DFT results

## Y diffusion along the (10-11)[1-210] symmetric tilt grain boundary in hcp Ru
PBEsol results
remark: the same calculation in r2SCAN missed its lab check
energy of the substitutional Y above the most stable state of Y there: 0.00 eV
energy of the pair of substitutional Y and a vacancy on Ru sites above the most stable state of Y there: 1.17 eV

## homogeneous gas-phase protolytic reaction between MoO₂(NH₂)Cl and NH₃ producing MoO₂(NH₂)₂ and HCl
PBE0-D3(BJ)//ωB97X-D3(BJ) results
remark: the same calculation in ωB97M-V missed its lab check on activation energies; the saddle lies below the separated products
activation enthalpy at 298 K (from separated reactants, singlet path): 45.9 kJ/mol

## wurtzite ZnO [P63mc], Rh on Zn's site, charge 0, spin 3/2, about C3v symmetry, nucleus: O with 4 Zn at 1.96 to 1.98 Å, 4.99 Å from the atom with the most spin, mean of 3 alike
HSE06 results
isotropic ¹⁷O hyperfine coupling a: -0.83 MHz
axial ¹⁷O hyperfine coupling b (A∥ = a + 2b): -0.20 MHz
quadrupole coupling eQVzz/h of ¹⁷O: 0.25 MHz
field-gradient asymmetry η: 0.01
net spin on the atom (in its Voronoi cell): 0.002 electrons
net p spin on the atom (in its PAW sphere): 0.002 electrons

## amorphous In-Ga-Zn oxide (In:Ga:Zn = 2:1:2), O atom (neighbours Zn at 1.86 Å (which has 4 O), Zn at 1.92 Å (4 O), In at 1.99 Å (4 O); 2.61 Å from the defect) at interstitial H (charge -1; as H on metal; nearest metals Zn at 1.7 Å, Zn at 1.8 Å, In at 3.0 Å, Ga at 3.0 Å and In at 3.2 Å)
r²SCAN results
remark: not checked against measurements; a learned potential made the glass; usually not the lowest form at this charge; without the cell's charged background, about 0.2 eV higher per unit of positive charge; with the core hole its sign may differ
initial-state O 1s binding-energy shift (relative to its element's mean in the defect-free film): -0.15 eV
initial-state O 1s binding-energy shift (relative to the same atom without the defect): -0.39 eV

## amorphous phase of La₂Si₂O₇, reaction Si-O + NH3 → Si-NH2 + H-O of one molecule with one Si-O bond, single site picked for low TS energy, d(Si–O) = 1.63 Å, attacked Si coordination 4 O, leaving O coordination 1 Si + 2 La, angles to the bond at that O = 100°, 130°
transition-state theory on r2SCAN+rVV10 results
remark: not checked against measurements; a learned potential made the glass; other bonds change too; may be several orders of magnitude too high; the search is unsure in glasses with a metal; the highest of 3 saddles; includes the molecule's move from another atom, where it may react more easily; rough, as the saddle's unstable mode wasn't resolved; no tunnelling or back reaction
log10 of the rate constant in s⁻¹ (once the molecule is beside the bond, 25 °C): -2.4

## (0001)-oriented α-Al₂O₃ with its surface hydroxylated to 15.3 bridging OH per nm², Sb atom (in C4H12N2Sb; bonded to 2 N, and to O of the surface) of the adsorbed product of the step O-H* + Sb(NMe2)3 → O-Sb(NMe2)2* + HNMe2, areal coverage of 0.73 per square nanometer
r2SCAN ΔSCF on r2SCAN+rVV10 geometries results
remark: not checked against measurements; the product may have lower forms
initial-state part of the Sb 3d5/2 shift (relative to Sb bonded to 3 N in gaseous Sb(NMe2)3): 0.08 eV

## reaction Ni(CH3CH(CH2)CH3)(tmeda)Cl* → Ni(CH3C(CH2)CH3)(tmeda)Cl* + H* on Al-terminated Ni2Al3(10-11), tmeda: tetramethylethylenediamine
RPBE//rev-vdW-DF2 results
remark: this method puts whole depositions too far uphill; a pose with a barely broken bond is lower
reaction energy (each species adsorbed separately): -0.32 eV

## ordered Hf₀.₅Zr₀.₅O₂ [P2₁, no. 4], Rh substitutional on Zr (Rh_Zr), alloy with an ordered atomic arrangement
HSE06 results
remark: less sure for a partly filled d or f shell; an unsure finite-size correction; the host's gap may be too narrow
transition level above valence band (-3/-5): 4.89 eV
transition level below conduction band (-3/-5): 0.85 eV

## bare tantalum (110) substrate, band of the bend of CH bonded to two C and two Ta (mixed with the C-C stretch of CH bonded to two C and two Ta; the 6th highest in wavenumber of 9 such; 3 modes per cell) at the reacting site after the step RuCp2 → Ru(C5H5)* + C5H5*, cell area 1.2 nm²
r2SCAN+rVV10 results
remark: the product may have lower forms
share of the named motion in the band: 49 %

## Si₃N₄/Al₀.₂₅Ga₀.₇₅N (polar faces), Al atom (bonded to 1 H at 1.75 Å and 4 N at 1.93 to 2.00 Å; bonded to the added H; 3.2 Å into the Al0.25Ga0.75N from the interface at the metal face (0001) of Al0.25Ga0.75N) at interstitial H (charge -1; 2.6 Å into the Al0.25Ga0.75N from the interface at the metal face (0001) of Al0.25Ga0.75N) in a stack
r2SCAN ΔSCF on HSE06 geometries results
remark: atoms' shifts narrowly missed their lab check; one small model of the interface; the frozen core made Al's shifts 12% off in test molecules
core-level Al 2p binding-energy shift (relative to the same atom without the defect): -0.67 eV

## Zn substituting for Al at the Σ3 (112)[1-10] symmetric tilt grain boundary in CsCl-type RhAl, one solute atom per 0.87 nm²
r²SCAN results
remark: not checked against measurements
segregation energy from a substitutional site in bulk RhAl (negative if bound) (most stable site): -0.01 eV

## AlP (F-43m) with C on 3.12% of the P sites (7.6×10²⁰ cm⁻³), periodic array of neutral dopants, at the undoped r2SCAN lattice, no spin-orbit coupling
TASK on r2SCAN geometries results
remark: the same calculation in HSE06 missed its lab check
optical effective mass (undoped host with as many holes in rigid bands): 0.631 m_e
unscreened plasma energy (undoped host with as many holes in rigid bands): 1.29 eV